DFT results

Task: estimate the r2SCAN result for Gd1 O2 (space group C2/m, monoclinic).
Answer: volume 13 Å³ per atom

Task: estimate the PBEsol result for a neutral B vacancy in GaAl2BP4 (space group P3m1) (32-atom cell, from the pure elements) (remark: doubtful: the cell, or its vacuum, may be too small for this result).
Answer: formation energy 0.9 eV

Q: What does PBEsol give for Zr on the Ti site (Zr_Ti) in Al1 Au1 Ti1 (space group F-43m, cubic) (1 in every 8 substituted)?
A: The substitution energy is -0.3 eV.

Task: estimate the r2SCAN result for As4 Cu3 Pt1 Sr2 (space group P-4m2, tetragonal).
Answer: lattice constant a 4.359 Å and lattice constant c 9.967 Å